Computed values

Within r2SCAN+rVV10, polar orthorhombic (Pca21) HfO2 with Gd on 12.5% of the cation sites and F on 6.25% of the anion sites (stress-free, one quasi-random Hf28Gd4O60F4 cell) is found to have an effective coordination number of fluorine of 2.8 and a d_mean(F), bond length of 2.220 Å.